Simulation summary

We ran r2SCAN on tetragonal MgRuIrSb (P4/nmm, No. 129) and found that its magnetic moment is 0.00 μB/atom.

We ran r2SCAN on tetragonal PrAu5Zn (I-4m2, No. 119) (remark: 4f moments left out) and found that its magnetic moment is 0.00 μB/atom.

We ran r2SCAN on orthorhombic Li2MnOS (I212121, No. 24) and found that its magnetic moment is 0.00 μB/atom.

When K2Mn2O3 (P21/c) is calculated with r2SCAN, the magnetic moment is 0.00 μB/atom.